Q: What does DFT-PBEsol give for SrLiTeF (P4/nmm)?
A: The electron effective mass is 0.37 mₑ.

Task: estimate the DFT-PBEsol result for Al3N2As (Cmc21) (+1.5% biaxial strain in the (001) plane).
Answer: electron effective mass 0.33 mₑ

Q: What does r2SCAN+D3(BJ)-ATM give for K2CdTiO4 (I-4) (+2.25% shear strain between [001] and [110])?
A: The electron effective mass is 0.71 mₑ.

Q: What does DFT-PBEsol give for Sr4PbSe5 (I4/mmm)?
A: The electron effective mass is 0.18 mₑ.